Zr2CN [R-3m] by r²SCAN → absorption length at 30.4 nm (TDDFT) 6.8 nm, absorption length at 58.4 nm (TDDFT) 9.9 nm, R(30.4 nm) from TDDFT 8.04 %, R(58.4 nm) from TDDFT 20.5 %
tetragonal WPt5P [No. 123] by r²SCAN → absorption length at 30.4 nm (TDDFT) 10.4 nm, absorption length at 58.4 nm (TDDFT) 5.1 nm, R(30.4 nm) from TDDFT 1.94 %, R(58.4 nm) from TDDFT 21.5 %
orthorhombic FeIr5Al6 [No. 65] by r²SCAN → absorption length at 30.4 nm (TDDFT) 18.0 nm, absorption length at 58.4 nm (TDDFT) 7.4 nm, R(30.4 nm) from TDDFT 1.49 %, R(58.4 nm) from TDDFT 21.9 %
orthorhombic GdNpTe4 [No. 44] by r²SCAN → absorption length at 30.4 nm (TDDFT) 30.0 nm, absorption length at 58.4 nm (TDDFT) 39.6 nm, R(30.4 nm) from TDDFT 0.28 %, R(58.4 nm) from TDDFT 1.45 %